Calculations on Ba (space group Im-3m) (+3% biaxial strain in the (001) plane, other dimensions held) with PBEsol yield a density of electronic states g(E) within roughly 0.2 eV on either side of the Fermi level of 1.312 states/eV per atom, an average Fermi velocity of 3.569 10⁵ m/s, a Drude plasma energy ħω_p averaged over directions of 2.814 eV, an in-plane Drude plasma frequency of 2.826 eV, an intraband plasma frequency ω_p (E ∥ c) of 2.789 eV and a bulk resistivity × MFP, directional mean of 25.29 10⁻¹⁶ Ω m². Calculations on δ-titanium nitride (+2.4% shear strain between [001] and [110]) with r2SCAN yield a density of electronic states g(E) within roughly 0.2 eV on either side of the Fermi level of 0.406 states/eV per atom, an average Fermi velocity of 7.252 10⁵ m/s, a Drude plasma energy ħω_p averaged over directions of 7.849 eV, a bulk resistivity × MFP, directional mean of 6.000 10⁻¹⁶ Ω m², an energy relative to the unstrained structure of 3.159 meV/atom and a shear stress of 4.337 GPa. Experiment gives unstrained TiN (Fm-3m) a plasma energy of 7 eV. With LAK, we obtain for BaAuAgGe2 (space group I-4m2) a density of electronic states g(E) within roughly 0.2 eV on either side of the Fermi level of 0.371 states/eV per atom. Calculations on ZrTiC2 (space group P-3m1) (on the lattice of ZrTiN2) with PBEsol yield a density of electronic states g(E) within roughly 0.2 eV on either side of the Fermi level of 0.167 states/eV per atom. With HSE12s, we obtain for CaLaRu2Sn2 (space group P4mm) a density of electronic states g(E) within roughly 0.2 eV on either side of the Fermi level of 0.442 states/eV per atom, a G_Hill of 38.85 GPa, a Hill Young's modulus E_H of 98.62 GPa, an elastic stiffness constant C11 of 160.8 GPa, an elastic stiffness constant C12 of 57.44 GPa and an elastic stiffness constant C13 of 32.03 GPa. With AM05, we obtain for Nb2Ag (space group I4/mcm) (remark: doubtful: the average over energy may be far from the value at the Fermi level itself, and can even change the other way) a density of electronic states g(E) within roughly 0.2 eV on either side of the Fermi level of 1.166 states/eV per atom. With r2SCAN, we obtain for NiCo2Si2 (space group P3m1) a density of electronic states g(E) within roughly 0.2 eV on either side of the Fermi level of 0.699 states/eV per atom, a Drude plasma energy ħω_p averaged over directions of 4.358 eV, an in-plane Drude plasma frequency of 4.757 eV, an intraband plasma frequency ω_p (E ∥ c) of 3.423 eV, a bulk resistivity × MFP, directional mean of 10.66 10⁻¹⁶ Ω m² and a product of resistivity and electron mean free path in the ab plane of 8.864 10⁻¹⁶ Ω m². Calculations on Ti3Ta (space group Cmcm) (on the lattice of Ti3V) with PBEsol yield a density of electronic states g(E) within roughly 0.2 eV on either side of the Fermi level of 1.248 states/eV per atom. Calculations on V6AlSb (space group Pm-3) with OFR2 yield a density of electronic states g(E) within roughly 0.2 eV on either side of the Fermi level of 1.605 states/eV per atom. Calculations on SrNiAuZn (space group R3m) (on the lattice of SrNiCuZn) with r2SCAN+rVV10 yield a density of electronic states g(E) within roughly 0.2 eV on either side of the Fermi level of 0.379 states/eV per atom and an average Fermi velocity of 5.828 10⁵ m/s. With HISS, we obtain for TiNbSi2As2 (space group P4mm) a density of electronic states g(E) within roughly 0.2 eV on either side of the Fermi level of 0.234 states/eV per atom. With TPSS, we obtain for rock-salt zinc sulfide (space group Fm-3m) a density of electronic states g(E) within roughly 0.2 eV on either side of the Fermi level of 0.131 states/eV per atom. With WC, we obtain for W3N (space group P6322) a density of electronic states g(E) within roughly 0.2 eV on either side of the Fermi level of 0.535 states/eV per atom. Calculations on AgAl5 (space group P1) with MS-B86bl (remark: doubtful) yield a density of electronic states g(E) within roughly 0.2 eV on either side of the Fermi level of 0.370 states/eV per atom. Calculations on Ta3C2 (space group P-3m1) with rev-vdW-DF2 yield a density of electronic states g(E) within roughly 0.2 eV on either side of the Fermi level of 0.556 states/eV per atom. With LDA (VWN), we obtain for Cu3O (space group P-31m) a density of electronic states g(E) within roughly 0.2 eV on either side of the Fermi level of 0.232 states/eV per atom. With BEEF-vdW, we obtain for YPdCdGe2 (space group I-4m2) a density of electronic states g(E) within roughly 0.2 eV on either side of the Fermi level of 0.252 states/eV per atom. With PBEsol, we obtain for Cd4ZnSe5 (space group R-3m) a density of electronic states g(E) within roughly 0.2 eV on either side of the Fermi level of 0.319 states/eV per atom. With r2SCAN, we obtain for VWO5 (space group Amm2) (on the lattice of RuWO5) a density of electronic states g(E) within roughly 0.2 eV on either side of the Fermi level of 0.248 states/eV per atom, a spin polarization near E_F of 89.44 % and a largest atomic spin magnetic moment of 0.863 Bohr magnetons. With r2SCAN, we obtain for TiNiAg (space group I4mm) a density of electronic states g(E) within roughly 0.2 eV on either side of the Fermi level of 0.388 states/eV per atom and an average Fermi velocity of 4.100 10⁵ m/s. Calculations on Mo2AlSb3 (space group P-4m2) with HSE06 yield a density of electronic states g(E) within roughly 0.2 eV on either side of the Fermi level of 0.207 states/eV per atom, a spin polarization near E_F of 39.78 % and a largest atomic spin magnetic moment of 0.861 Bohr magnetons. Calculations on HfTaIn4 (space group P4/mmm) (+2% biaxial strain in the (001) plane, other dimensions held) with WC+SOC yield a density of electronic states g(E) within roughly 0.2 eV on either side of the Fermi level of 0.517 states/eV per atom. With r2SCAN+D4, we obtain for Au4Al3 (space group I4/mmm) (+1.8% shear strain between [110] and [001]) a density of electronic states g(E) within roughly 0.2 eV on either side of the Fermi level of 0.145 states/eV per atom. Calculations on Pd5In (space group P-6m2) (on the lattice of Ag5In) with r2SCAN+SOC yield a density of electronic states g(E) within roughly 0.2 eV on either side of the Fermi level of 1.549 states/eV per atom. With r2SCAN, we obtain for Ta2Au (space group I4/mcm) (on the lattice of Zr2Au) a density of electronic states g(E) within roughly 0.2 eV on either side of the Fermi level of 0.986 states/eV per atom, a Drude plasma energy ħω_p averaged over directions of 3.437 eV, an in-plane Drude plasma frequency of 2.821 eV, an intraband plasma frequency ω_p (E ∥ c) of 4.418 eV, a bulk resistivity × MFP, directional mean of 14.99 10⁻¹⁶ Ω m² and a product of resistivity and electron mean free path in the ab plane of 20.08 10⁻¹⁶ Ω m². Calculations on Pb2ZnSnTe4 (space group R-3m) with LDA yield a density of electronic states g(E) within roughly 0.2 eV on either side of the Fermi level of 0.113 states/eV per atom, a G_Hill of 15.16 GPa, a Hill Young's modulus E_H of 41.45 GPa, an elastic stiffness constant C11 of 67.08 GPa, an elastic stiffness constant C12 of 46.26 GPa and an elastic stiffness constant C13 of 41.88 GPa. Calculations on Ti2V2GeSi (space group P4mm) with PBEsol yield a density of electronic states g(E) within roughly 0.2 eV on either side of the Fermi level of 0.558 states/eV per atom, an elastic stiffness constant C11 of 188.8 GPa, an elastic stiffness constant C12 of 205.6 GPa, an elastic stiffness constant C13 of 92.61 GPa, an elastic stiffness constant C33 of 352.4 GPa and an elastic stiffness constant C44 of 95.98 GPa. Calculations on HfTaGa (space group Ima2) with r2SCAN-L yield a density of electronic states g(E) within roughly 0.2 eV on either side of the Fermi level of 0.380 states/eV per atom. Calculations on Pt3InSb (space group P-6m2) with vdW-DF3-opt1 yield a density of electronic states g(E) within roughly 0.2 eV on either side of the Fermi level of 0.500 states/eV per atom. Calculations on YAuInAl4 (space group P4/mmm) (on the lattice of YRhInAl4) with AM05 yield a density of electronic states g(E) within roughly 0.2 eV on either side of the Fermi level of 0.314 states/eV per atom. Calculations on L12 Ni3Fe (space group Pm-3m) (-2% uniaxial strain along [110]) with r2SCAN+rVV10 yield a density of electronic states g(E) within roughly 0.2 eV on either side of the Fermi level of 0.580 states/eV per atom, an average Fermi velocity of 3.908 10⁵ m/s, a spin polarization near E_F of -55.54 %, a largest atomic spin magnetic moment of 3.188 Bohr magnetons, an energy relative to the unstrained structure of 4.523 meV/atom and a uniaxial stress (tension positive) of -6.801 GPa. As measured, unstrained Fe0.25Ni0.75 (Pm-3m) has an ordered moment of 3.1 μB (single crystal, for Fe, 300 K, atomically ordered, neutron scattering). Calculations on In4Bi (space group P-3m1) with r2SCAN yield a density of electronic states g(E) within roughly 0.2 eV on either side of the Fermi level of 0.417 states/eV per atom.